DFT results

SnZn2Sb2 [I4cm] | BLYP (remark: doubtful) | density of states within about 0.2 eV of the Fermi energy 0.233 states/eV per atom